| formula | symmetry | system | functional | volume [Å3/atom] |
|---|---|---|---|---|
| CuAg7 | Fm-3m | +1% biaxial strain in the (100) plane | PBEsol | 16.2 |